With r2SCAN meta-GGA, we obtain for a Zn atom (bonded to 4 O; 3.00 Å from the defect) at an O vacancy holding one H (charge +1; as H on metal; the missing O was bonded to 3 In; nearest metals In at 2.0 Å, In at 2.1 Å, In at 2.3 Å, Zn at 3.1 Å and In at 3.1 Å) in non-crystalline InGaZnO₄ (remark: not checked against measurements; a learned potential made the glass; without the cell's charged background, about 0.2 eV higher per unit of positive charge; with the core hole its sign may differ) an initial-state ΔBE(Zn 1s) vs. the Zn mean in the defect-free film of 0.22 eV and an initial-state chemical shift of the Zn 1s XPS binding energy from the same atom's defect-free value of 0.14 eV.